Computed values

SnPbScI7 (No. 8) by TASK (remark: doubtful) → mean electron effective mass 1.61 electron masses
Ga4AlAs3N2 (No. 5) by PBEsol → mean electron effective mass 0.07 electron masses
CaCu2SiSe2Te2 (No. 5) by PBEsol (remark: doubtful: it relaxed to a cell whose proportions differ from the given one's by over 8%) → mean electron effective mass 0.33 electron masses
Cd2Si2AsSb3 (No. 5) by r2SCAN → mean electron effective mass 0.05 electron masses
Sc5AgSe8 (No. 216) by LDA → mean electron effective mass 0.55 electron masses
CaCd2ZnTe4 (I-4) by PBEsol → mean electron effective mass 0.13 electron masses
CdMg3Se2STe (No. 8) by PBEsol → mean electron effective mass 0.18 electron masses
CaGa2Se2Te2 (No. 66) by r2SCAN → mean electron effective mass 0.34 electron masses
Cd5Be3Se4Te4 (No. 160) by PBEsol (remark: doubtful: the gap is so narrow that the bands may be inverted) → mean electron effective mass 0.09 electron masses
TlBiCl6 (P312) by rVV10 → mean electron effective mass 0.70 electron masses
MgZn4S4Se (No. 44) by r2SCAN → mean electron effective mass 0.20 electron masses
BeAg2I3Br (No. 8) by GFN1-xTB (tight binding) → mean electron effective mass 0.38 electron masses
SnV2O6 (No. 15) by PBEsol (remark: doubtful) → mean electron effective mass 1.91 electron masses
CaCd2ZnSe4 (R3m) by r2SCAN → mean electron effective mass 0.14 electron masses
Pb4CdTe2Se3 (No. 8) by r2SCAN → mean electron effective mass 0.24 electron masses
NaCuMgSnSe4 (I-4) by PBEsol → mean electron effective mass 0.08 electron masses
ZnInGaS4 (I-4) by PBEsol → mean electron effective mass 0.19 electron masses
BeCuP (No. 216) by TASK → mean electron effective mass 0.38 electron masses
CaMg2S3 (No. 164) by mBJ → mean electron effective mass 0.59 electron masses
AlGa3CO4 (No. 9) by LDA → mean electron effective mass 0.31 electron masses
Cs2ZrCl6 (No. 164) by PBEsol (remark: doubtful) → mean electron effective mass 2.32 electron masses
Ag3NbO4 (No. 44) by BLYP → mean electron effective mass 0.55 electron masses
Pb2GeTe2F2 (No. 115) by BLYP → mean electron effective mass 0.36 electron masses
LuInNb2O8 (No. 8) by WC → mean electron effective mass 1.35 electron masses
Ta3VPt4Al4 (No. 215) by BEEF-vdW (remark: doubtful: the gap is so narrow that the bands may be inverted) → mean electron effective mass 0.14 electron masses
InGaAl2P2Sb2 (No. 3) by revTPSS → mean electron effective mass 0.12 electron masses
K2O (No. 62) by r2SCAN → mean electron effective mass 0.40 electron masses
Cu2InGaSe3S (No. 1) by rMGGAC → mean electron effective mass 0.14 electron masses
Rb4Au2HCl (No. 10) by r2SCAN → mean electron effective mass 0.54 electron masses
Na2GeBrCl3 (No. 38) by revTPSS → mean electron effective mass 0.63 electron masses
Cs2SnCl3Br (No. 107) by LDA → mean electron effective mass 0.19 electron masses
Ca2MnI6 (No. 162) by r2SCAN+rVV10 (remark: doubtful) → mean electron effective mass 1.64 electron masses